DFT results

According to PBE, ScTiLa<sub>2</sub>O<sub>6</sub> (P4/mmm, #123) has a density ρ of 5.974 g/cc, an average nearest-neighbour interatomic distance of 2.157 Å, a lattice constant a of 4.019 Å, a c-axis lattice parameter of 8.029 Å and an average distance from the Sc site to its 6 nearest neighbors of 2.028 Å. At the PBEsol level, ZnSnPSb (I212121) shows a density ρ of 5.303 g/cc, an average nearest-neighbour interatomic distance of 2.489 Å, a lattice constant a of 5.907 Å, a unit cell dimension b of 5.943 Å, a c-axis lattice parameter of 12.02 Å and an average distance from the Sb site to its 4 nearest neighbors of 2.695 Å. At the PBE+D3(BJ) level, Ta<sub>4</sub>TeSe<sub>7</sub> (P3m1, #156) shows a density ρ of 8.988 g/cc, an average nearest-neighbour interatomic distance of 2.611 Å, a lattice constant a of 3.449 Å, a c-axis lattice parameter of 25.19 Å and an average distance from the Te site to its 3 nearest neighbors of 2.781 Å. According to r2SCAN, SnS2O6 (Pa-3) has a density ρ of 3.653 g/cc, an average nearest-neighbour interatomic distance of 1.598 Å, a lattice constant a of 7.973 Å and an average distance from the S site to its 3 nearest neighbors of 1.542 Å. According to PBEsol, Al<sub>2</sub>ZnSiN<sub>4</sub> (Pm, #6) has a density ρ of 4.051 g/cc, an average nearest-neighbour interatomic distance of 1.813 Å, a lattice constant a of 4.997 Å, a unit cell dimension b of 3.059 Å, a c-axis lattice parameter of 5.456 Å and an angle between the a and c axes of the conventional cell of 90.30 degrees. According to rev-vdW-DF2, AlB<sub>4</sub>As<sub>5</sub> (R3m, #160) has a density ρ of 4.746 g/cc, an average nearest-neighbour interatomic distance of 2.112 Å, a lattice constant a of 3.504 Å, a c-axis lattice parameter of 43.91 Å and an average Al-site bond length (first coordination sphere) of 2.319 Å. According to PBEsol, perovskite MnRbF<sub>3</sub> (Pm-3m, #221) (biaxially strained by -1.5% in the (001) plane) has a density ρ of 4.428 g/cc, an average nearest-neighbour interatomic distance of 2.264 Å, a distance from manganese to the closest atom in its first coordination shell of 2.080 Å, a distance from Mn to its farthest first-shell neighbor of 2.138 Å and a strain along the (001) plane normal of 1.213 %. In experiments on unstrained MnRbF3 (perovskite, Pm-3m), the density is 4.32 g/cm³. According to PBEsol, NbYSr<sub>2</sub>O<sub>6</sub> (P4/mmm, #123) has a density ρ of 5.205 g/cc, an average nearest-neighbour interatomic distance of 2.178 Å, a lattice constant a of 4.174 Å, a c-axis lattice parameter of 8.295 Å and an average distance from the Y site to its 6 nearest neighbors of 2.139 Å.